[ωB97M-V//r2SCAN+rVV10] silicon (100)-(2×1) with a single chlorine on each dimer atom, etch step (*Ge)2SiCl2 + Cl2(g) → (*Ge)SiCl3 + *GeCl (Cl2 breaking the Si-Ge back bond; once the site has reacted with 1 Cl2; Ge in place of three of the site's Si neighbours), surface unit cell of 1.18 nm² (remark: not checked against measurements; includes the strain of a crowded layer): adsorption energy of the reactant in the initial state, negative when bound = -0.22 eV, reaction energy referenced to the separated reactants = -2.60 eV
[ωB97M-V//r2SCAN+rVV10 with a CCSD(T) cluster correction] hydroxylated α-cristobalite SiO2(101) with 4.9 single silanols per nm², reaction O-H* + GaEt3 → O-GaEt2* + C2H6 (first ligand exchange), surface cell area 1.63 nm² (remark: not checked against measurements): ΔE_ads before reaction (negative if bound) = -1.00 eV, reaction energy after desorption of the gaseous product, relative to the separated reactants = -1.51 eV, reaction energy ΔE, separated reactants → adsorbed products (before desorption) = -1.89 eV, desorption energy of the gaseous product = 0.38 eV
[r2SCAN+rVV10] (2×1) Si0.5Ge0.5(100) with one hydrogen atom chemisorbed on each atom of the surface dimers, etch step (*Ge)(*GeH)(*Si)SiF + HF(g) → (*Ge)(*GeH)SiF2 + *SiH (HF breaking the Si-Si back bond), initial d(Si–F) = 1.61 Å, d(Si–Si) = 2.36 Å, d(Si–Ge) = 2.40 and 2.46 Å at the reacting Si, 2.36 Å bond cleaved, 1.22 nm² supercell (remark: not checked against measurements; one random arrangement of the alloy): energy of adsorption before reaction (negative = favourable) = -0.39 eV, ΔE_rxn from isolated reactants to product = -0.98 eV